Simulation summary

Compound  Space group  Case  Functional  Remark  Result
YPdP  P63/mmc  (0001) in-plane biaxial strain of +3%  vdW-DF2  without LO-TO splitting  highest-frequency Γ mode without LO–TO splitting 220 cm^-1
Ba2AgSb  R3m  -  DFT (PBEsol)  -  enthalpy of formation -0.54 eV atom⁻¹
Ba2Cd3AgGe4  C222  -  HSE06 hybrid DFT  -  calculated energy band gap 0.00 eV
AgGaSeTe  Cc  -  HSEsol  -  calculated energy band gap 1.13 eV
TaWCo6  P4/mmm  -  r2SCAN meta-GGA  -  enthalpy of formation 0.03 eV atom⁻¹
TiRh7  Fm-3m  +1% biaxial strain in the (001) plane  DFT-LDA  -  cell volume per atom 13.5 Å3/atom
TiMoGeC3  P3m1  -1.6% biaxial strain in the (0001) plane  PET-MAD-S 1.6 (machine-learned potential)  -  strain energy 5.143 meV/atom; mean in-plane stress (negative in compression) -4.395 GPa
NaGeSb  P63mc  -  r2SCAN meta-GGA  without LO-TO splitting  highest-frequency Γ mode without LO–TO splitting 226 cm^-1
In4AlPAs4  R3m  -  r2SCAN meta-GGA  -  cell volume per atom 26.8 Å3/atom
Pt3Sn2Pb  R32  -  N12  -  enthalpy of formation -0.43 eV atom⁻¹
Ga3AlAs2P2  Pmm2  -  PET-OMat-S (machine-learned potential)  -  cell volume per atom 22.2 Å3/atom
Nb5Au  P4/mmm  -  DFT (PBEsol)  -  cell volume per atom 17.5 Å3/atom